DFT results

O vacancy near the a-HfO2/monolayer-WSe2 interface, within a-HfO2, 3.2 Å beyond interface 1, first shell of 3 Hf / r2SCAN+rVV10 (remark: one site in one model; a nearby site is lower; a lower state of another sort isn't counted; the defect moves or rebonds away from this site; a lower structure may be missing; the same calculation in HSE06 missed its lab check) / trap level Et(+2/+1) measured from EV of the WSe2 monolayer: 1.12 eV
selenium vacancy close to the a-Al2O3/ML-WSe2 interface, in monolayer WSe2, 1.5 Å from interface 2, coordinated by 3 W / HSE06+D3(BJ) (remark: one site in one model; not converged with the cell's size; this method missed its lab check) / trap level Et(-1/-2) measured from EV of the WSe2 monolayer: 1.73 eV / E_CBM(monolayer WSe2) − ε(-1/-2): 0.02 eV / ε(-1/-2) − E_VBM, a-Al2O3: 3.92 eV / energy from the -1/-2 transition level up to the amorphous Al2O3 CBM: 1.51 eV
(V_N + H) complex near the h-BN/monolayer-WSe2 interface, 1.9 Å into the h-BN from interface 1 / HISS (remark: one site in one model; one charge is only metastable; includes a wider rearrangement of the stack; its depth differs with its charge; the same calculation in HSE06 missed its lab check) / trap level Et(+2/0) measured from EV of the WSe2 monolayer: -0.12 eV / trap level Et(+1/0) measured from EV of the WSe2 monolayer: -0.48 eV